Simulation summary

Task: estimate the ωB97M-V//r2SCAN+rVV10 result for the reaction O-SiH(NMe2)2* + OH → O-Si(NMe2)2(OH)* + H (ligand's substitution by a radical; following O-H* + SiH(NMe2)3 → O-SiH(NMe2)2* + HNMe2; the grafted Si is bonded to one O of the surface) on α-cristobalite SiO2(101) with 4.9 single silanols per nm² (1.63 nm² cell) (remark: not checked against measurements; a higher saddle may lie on the way; depends on whether the radical takes a hydrogen bond).
Answer: TS energy vs. separated reactants -1.49 eV, reverse barrier from the adsorbed products 0.12 eV and Ea,overall incl. desorption (largest energy increase from any state to a later one) 0.00 eV